| compound | case | functional | remark | result |
|---|---|---|---|---|
| 5-layer stack of WSe2 in AbA BcB CaC AbA CaC stacking | bottom-up stacking notation, uppercase anions | rev-vdW-DF2 | not checked against measurements | lattice const. (fixed to the 1L value) 3.299 Å; E_b per interface 22.48 meV/Å²; potential step ΔV (upper minus lower vacuum) -106.8 mV; P_2D (out of plane, positive upward) -0.946 pC/m |
| 5-layer stack of BN in Ab Ca Bc Cb Ba stacking | bottom-up stacking notation, uppercase anions | LDA | not checked against measurements | lattice const. (fixed to the 1L value) 2.489 Å; potential step ΔV (upper minus lower vacuum) -147.6 mV; P_2D (out of plane, positive upward) -1.307 pC/m |
| a 5-layer stack of MoS2 in AbA BcB AbA BaB AcA stacking | sites lettered from the bottom, anions in capitals | LDA | not checked against measurements | lattice const. (fixed to the 1L value) 3.120 Å; potential step ΔV (upper minus lower vacuum) -84.4 mV; P_2D (out of plane, positive upward) -0.747 pC/m |
| R-type (parallel) bilayer InSe sliding from the AbbA BccB state to the AbbA CaaC state | biaxial strain of -1%, stacking sequence read from the bottom up, capital letters denote anions | r²SCAN+rVV10 | not checked against measurements | cell parameter a (kept at the isolated-layer value, including the applied strain) 3.965 Å; change in the electrostatic potential step (top vacuum minus bottom vacuum) 9.0 mV; reversible 2D polarisation P_⊥ (half the absolute change in perpendicular dipole moment per unit area) 0.040 pC/m; interlayer binding energy E_b 14.82 meV/Å²; sliding energy barrier 17.55 meV per unit cell; sliding barrier per area ΔE/A 1.289 meV/Å² |
| 5-layer stack of WS2 in AbA BcB CbC BcB CaC stacking | bottom-up stacking notation, uppercase anions | rev-vdW-DF2 | not checked against measurements | lattice const. (fixed to the 1L value) 3.170 Å; E_b per interface 22.71 meV/Å²; potential step ΔV (upper minus lower vacuum) -122.3 mV; P_2D (out of plane, positive upward) -1.083 pC/m |
| single layer of In₂S₃ adopting an α-In₂Se₃-type lattice | biaxially strained by +4%, initialized in a polar state and then relaxed, six-coordinate metal layer above the four-coordinate one | LDA | not checked against measurements | in-plane lattice parameter a 3.978 Å; vertical centre-to-centre distance between the highest and lowest atoms 6.10 Å; height of the middle anion above the metals' mean 0.420 Å; P_2D (out of plane, positive upward) -12.93 pC/m; out-of-plane electrostatic potential difference Δφ, vacuum above minus below -1.460 V; mean in-plane 2D stress (positive if tensile) 3.97 N/m |
| a stack of MoSe2, WSe2 and WSe2 (bottom to top) in AbA BaB AbA stacking | sites lettered from the bottom, anions in capitals, strained to a common lattice | LDA | not checked against measurements | in-plane lattice parameter a 3.250 Å; potential step ΔV (upper minus lower vacuum) 45.0 mV; P_2D (out of plane, positive upward) 0.398 pC/m |
| a 3-layer stack of WSi2N4 in AbBcBbA BcCaCcB CaAbAaC stacking | sites lettered from the bottom, anions in capitals | rev-vdW-DF2 | not checked against measurements | lattice const. (fixed to the 1L value) 2.909 Å; E_b per interface 23.54 meV/Å²; potential step ΔV (upper minus lower vacuum) 279.6 mV; P_2D (out of plane, positive upward) 2.476 pC/m |
| 6-layer stack of H-MoTe2 in AbA BcB CaC AbA BcB CaC stacking | bottom-up stacking notation, uppercase anions | rev-vdW-DF2 | not checked against measurements | lattice const. (fixed to the 1L value) 3.523 Å; E_b per interface 22.86 meV/Å²; potential step ΔV (upper minus lower vacuum) -292.7 mV; P_2D (out of plane, positive upward) -2.592 pC/m |
| bilayer of PtSSe (S-Pt-Se from the bottom) on H-MoTe2 sliding from AbA BcA to AbA CaB stacking | site order bottom to top, uppercase = anion, coherently strained layers | optB86b-vdW | not checked against measurements | in-plane lattice parameter a 3.569 Å; change in the electrostatic potential step (top vacuum minus bottom vacuum) 186.4 mV; reversible 2D polarisation P_⊥ (half the absolute change in perpendicular dipole moment per unit area) 0.825 pC/m |
| antiparallel bilayer of MoSe2 sliding from AbA BaB to AbA CbC stacking | bottom-up stacking notation, uppercase anions | r²SCAN+rVV10 | - | lattice const. (fixed to the 1L value) 3.302 Å |
| single layer of Ga₂Se₃ adopting an α-In₂Se₃-type lattice | relaxed from a polar start, fourfold metal below and sixfold above | LDA | not checked against measurements | in-plane lattice parameter a 3.736 Å; vertical centre-to-centre distance between the highest and lowest atoms 6.26 Å; height of the middle anion above the metals' mean 0.375 Å; P_2D (out of plane, positive upward) -10.70 pC/m; out-of-plane electrostatic potential difference Δφ, vacuum above minus below -1.208 V |
| parallel two-layer stack of HfSe₂ on ZrSe₂ during interlayer slip from the AbC AbC state to the AbC BcA state | site order bottom to top, uppercase = anion, coherently strained layers | rev-vdW-DF2 | not checked against measurements | in-plane lattice parameter a 3.751 Å; change in the electrostatic potential step (top vacuum minus bottom vacuum) -27.9 mV; reversible 2D polarisation P_⊥ (half the absolute change in perpendicular dipole moment per unit area) 0.124 pC/m |
| stack of MoS2, MoS2 and WS2 (bottom to top) in AbA BcB CbC stacking | site order bottom to top, uppercase = anion, coherently strained layers | rev-vdW-DF2 | not checked against measurements | in-plane lattice parameter a 3.166 Å; E_b per interface 22.72 meV/Å²; potential step ΔV (upper minus lower vacuum) -28.2 mV; P_2D (out of plane, positive upward) -0.250 pC/m |
| an α-In2Se3-type monolayer of In2Se3 | at -4% biaxial strain, relaxed from a polar start, fourfold metal below and sixfold above | r²SCAN | not checked against measurements; another form is lower than the polar one | in-plane lattice parameter a 3.891 Å; vertical centre-to-centre distance between the highest and lowest atoms 6.94 Å; height of the middle anion above the metals' mean 0.386 Å; P_2D (out of plane, positive upward) -12.41 pC/m; out-of-plane electrostatic potential difference Δφ, vacuum above minus below -1.401 V; mean in-plane 2D stress (positive if tensile) -4.85 N/m |
| 2L-SnS₂ (antiparallel, AbC AcB → AbC BaC sliding) | biaxial strain of +2%, stacking sequence read from the bottom up, capital letters denote anions | optB86b-vdW | not checked against measurements | cell parameter a (kept at the isolated-layer value, including the applied strain) 3.743 Å; change in the electrostatic potential step (top vacuum minus bottom vacuum) -50.2 mV; reversible 2D polarisation P_⊥ (half the absolute change in perpendicular dipole moment per unit area) 0.222 pC/m; monolayer C11^2D 62.4 N/m; monolayer C12^2D 13.7 N/m |
| a bilayer of H-WSTe (S-W-Te from the bottom) on WSe2 sliding from AbA BaB to AbA CbC stacking | sites lettered from the bottom, anions in capitals, strained to a common lattice | optB86b-vdW | not checked against measurements | in-plane lattice parameter a 3.320 Å; change in the electrostatic potential step (top vacuum minus bottom vacuum) -34.5 mV; reversible 2D polarisation P_⊥ (half the absolute change in perpendicular dipole moment per unit area) 0.153 pC/m |